{"formula": "CoFe3Si4", "sg": "#146", "xc": "GGA-PBEsol", "lattice constant a [angstrom]": 6.222, "cell length c [angstrom]": 7.647, "ρ [g/cm3]": 6.584, "nearest-neighbor distance averaged over all atoms [angstrom]": 2.266, "smallest first-neighbour distance of iron [angstrom]": 2.262, "largest Fe–ligand distance in the first coordination shell [angstrom]": 2.708}
{"formula": "Zn2Hg2CdSe5", "sg": "#160", "case": "R3m order with 0% unlike pairs", "xc": "r²SCAN", "lattice constant a [angstrom]": 4.210, "cell length c [angstrom]": 52.08, "ρ [g/cm3]": 6.475, "nearest-neighbor distance averaged over all atoms [angstrom]": 2.551}
{"formula": "MnGaLi2Se4", "sg": "#10", "case": "spins alternating (001) planes", "xc": "GGA-PBEsol", "lattice constant a [angstrom]": 6.378, "unit cell dimension b [angstrom]": 3.670, "cell length c [angstrom]": 6.657, "ρ [g/cm3]": 5.101, "nearest-neighbor distance averaged over all atoms [angstrom]": 2.585}
{"formula": "GaInY2C2O2", "sg": "#156", "xc": "GGA-PBEsol", "lattice constant a [angstrom]": 3.521, "cell length c [angstrom]": 10.74, "ρ [g/cm3]": 6.024, "nearest-neighbor distance averaged over all atoms [angstrom]": 2.135}